Calculated properties

At the LDA level, tetragonal Pb4SnS3Te2 (I4mm) (-1.5% biaxial strain in the (001) plane) shows a strain along the (001) plane normal of 0.713 %.
According to PBE, tetragonal FeNiN (P4/mmm) (+0.5% biaxial strain in the (001) plane) has a strain along the (001) plane normal of -0.238 %.
According to r²SCAN, tetragonal YSc2N3 (I4/mmm) (+2.4% biaxial strain in the (001) plane) has a strain along the (001) plane normal of -1.166 %.
At the PBEsol level, HfTi2VO8 (P-4m2) (+3.6% biaxial strain in the (001) plane) shows a strain along the (001) plane normal of -4.219 %.
According to PBE, tetragonal PtCoB2 (I-4m2) (+1% biaxial strain in the (001) plane) has a strain along the (001) plane normal of -1.145 %.
According to PBEsol, tetragonal GeSc2Te4 (I-4m2) (+2.4% biaxial strain in the (001) plane) has a strain along the (001) plane normal of -0.475 %.
At the PBEsol level, tetragonal Ti7C3N4 (I4mm) (+1% biaxial strain in the (001) plane) shows a strain along the (001) plane normal of -0.426 %.
At the LDA level, tetragonal Fe2Co3Ni3 (P-4m2) (-1% biaxial strain in the (001) plane) shows a strain along the (001) plane normal of 1.202 %.